| Formula | Case | Functional | Remark | Charge state with minimum formation energy at the ZnO VBM [e] | Stable charge state at the CBM of ZnO [e] |
|---|---|---|---|---|---|
| Sn on Zn's site with added H near the interface of amorphous Al2O3 on ZnO(11-20) | in the ZnO, 2.3 Å away from interface 1 | TASK | one site in one model; shallow levels aren't counted | 3 | 1 |